DFT results

half-Heusler BiPdY(100) surface, terminated by a half layer of Pd, with YBi beneath, from the bulk band edges by r2SCAN meta-GGA => valence band maximum below the vacuum level 3.57 eV
hexagonal La2O3, N–Si complex (N_O–Si_La) by r2SCAN meta-GGA => metastable transition level ε(3+/4+) measured from the VBM 0.68 eV, metastable transition level ε(+/2+) measured from the VBM 1.56 eV, metastable transition level ε(0/+) measured from the VBM 1.08 eV, metastable transition level ε(-/0) measured from the VBM 3.99 eV, metastable transition level ε(2-/-) measured from the VBM 4.12 eV
V4Bi6CaO20 (space group P-1, #2), substitutional N impurity at the O site (N_O), Wyckoff position 2i (0.06, 0.81, 0.42) by r²SCAN with HSE06 band edges => zero-phonon line for electron capture in charge state 0 2.79 eV, Franck–Condon shift for electron capture at charge 0 1.03 eV, avg. phonon energy (e⁻ capture at q = 0) 63 meV, Huang–Rhys factor (lower bound) for electron capture in the 0 charge state 16.3, classical barrier height E_b for radiationless electron capture at defect charge 0 0.74 eV, photoluminescence peak energy for radiative recombination of a conduction-band electron with the defect in charge state 0 1.75 eV
PdTa (space group P4/nmm, #129), dilute Ni solute by r2SCAN meta-GGA (remark: it replaces Pd; with a chemical potential of -0.69 eV for the replaced atom) => E_sol relative to the pure solute element -0.29 eV